## CuSeO4·H2O (P-1)
r2SCAN+U results
E_above_hull: 0.0 meV atom⁻¹
theoretical density: 3.88 g/cm³

## AlN4Zr6 (Cmcm)
DFT (r2SCAN) results
principal EFG component V_zz at the Al site: 1.71 ×10²¹ V/m²
aluminum electric field gradient (EFG) asymmetry parameter: 0.02
Al quadrupolar coupling magnitude: 6.08 MHz
highest Al NQR frequency: 1.82 MHz